DFT results

When the (C(O)–Y(Zr)) defect complex in baddeleyite (ZrO2) (charge 0, spin 1/2, on the O site with 3 Zr at a mean 2.09 Å, about C1 symmetry, nucleus: Zr with 7 O at 2.07 to 2.26 Å, 3.12 Å from the atom with the most spin) is calculated with DD-PBE0 on HSE06 geometries (remark: the isotropic part is numerically unsure by about 3 MHz; the isotropic part lacks core polarization), the isotropic ⁹¹Zr HFCC is -8.25 MHz.

We ran DD-PBE0 on HSE06 geometries on the (Si(Hf)–W(Hf)) defect complex in ordered Hf0.5Zr0.5O2 (Pc) (polar orthorhombic phase, Hf and Zr in alternate (001) planes, charge +1, spin 1/2, about C1 symmetry, nucleus: Zr with 7 O at 2.05 to 2.26 Å, 3.38 Å from the atom with the most spin) (remark: hardly checked against measurements for such a metal; the isotropic part is numerically unsure by about 3 MHz; the isotropic part lacks core polarization) and found that its isotropic ⁹¹Zr HFCC is -19.3 MHz.